Simulation summary

compound  symmetry  case  functional  remark  oxygen-17 hyperfine interaction tensor eigenvalue closest to zero [MHz]  principal component of A(¹⁷O) with the second-largest magnitude [MHz]  ¹⁷O A-tensor eigenvalue of largest magnitude [MHz]  core-polarization contribution to the ¹⁷O isotropic hyperfine coupling constant [MHz]
polar orthorhombic hafnium(IV) oxide  Pca2<sub>1</sub>, no. 29  complex of carbon incorporated on the oxygen sublattice and zirconium incorporated on the hafnium sublattice, charge -1, spin 1/2, on the O site with 4 Hf at a mean 2.18 Å, about C1 symmetry, nucleus: O with 4 Hf at 2.12 to 2.27 Å, 2.53 Å from the atom with the most spin  HSE06  this charge is never the stable one; the electron may be partly the host's own  -22.7  -23.0  -53.4  8.01
baddeleyite (zirconium(IV) oxide)  -  complex of carbon incorporated on the oxygen sublattice and gallium incorporated on the zirconium sublattice, charge 0, spin 1/2, on the O site with 3 Zr at a mean 2.09 Å, about C1 symmetry, nucleus: O with 4 Zr at 2.13 to 2.36 Å, 2.81 Å from the atom with the most spin  HSE06  this charge is never the stable one  -6.68  -6.88  -14.5  1.73
alpha-Al2O3  R-3c  F on O's site next to Zr on Al's site, charge +1, spin 1/2, about C1 symmetry, nucleus: O with 4 Al at 1.89 to 2.02 Å, 3.04 Å from the atom with the most spin  HSE06  -  -10.6  -10.7  -14.6  0.58
HfZrO<sub>4</sub> (hafnium zirconate)  Pc, no. 7  complex of aluminum incorporated on the zirconium sublattice and nitrogen incorporated on the oxygen sublattice, polar orthorhombic phase, Hf and Zr in alternate (001) planes, charge +1, spin 1/2, on the O site with 1 Hf and 2 Zr at a mean 2.11 Å, about C1 symmetry, nucleus: O with 2 Hf at 2.03 to 2.13 Å and 1 Zr at 2.11 Å, 2.61 Å from the atom with the most spin  HSE06  -  -3.39  -3.66  -17.9  3.75